Simulation summary

We ran PBEsol on a 2D slab of TaSSe and found that its N(E) within ~0.2 eV of EF is 0.549 states/eV per atom and its mean in-plane stiffness (2D Young's modulus) is 92.11 N/m.